DFT results

At the r2SCAN level, AlHfVO6 (P2/c) shows a formation energy of -3.11 eV per atom. According to r2SCAN+rVV10, o-B6S has a formation energy of -0.32 eV per atom. At the r2SCAN+rVV10 level, LaCrNbO7 (P21/c) (no spin) shows a formation energy of -2.78 eV per atom. At the r2SCAN level, double perovskite Sr2TmRuO6 shows a formation energy of -2.78 eV per atom. According to r2SCAN+rVV10, Sn2MoO4 (P21/c) has a formation energy of -1.71 eV per atom. At the r2SCAN level, TaVB2C (P3m1) shows a formation energy of -0.65 eV per atom. At the r2SCAN level, ScCo2Pt (Pmmn) shows a formation energy of -0.43 eV per atom. At the r2SCAN+rVV10 level, WFeBi2 (P4/nmm) shows a formation energy of 0.10 eV per atom. According to HSEsol, Cs2RbNbSe4 (Cmc21) has a formation energy of -1.25 eV per atom. At the r2SCAN level, Bi6IrO12 (R-3) shows a formation energy of -1.14 eV per atom. At the r2SCAN+rVV10 level, PtTiF7 (P-1) shows a formation energy of -2.60 eV per atom. According to r2SCAN, Hf2GeO2 (Imma) (spin-restricted) has a formation energy of -2.50 eV per atom.